Calculated properties

crystal, symmetry, case, theory, calculated band gap [eV]
(112̄0)-oriented Al₂InP₂Sb surface, P3m1, 8.1 Å thick layer, HSE06, 1.38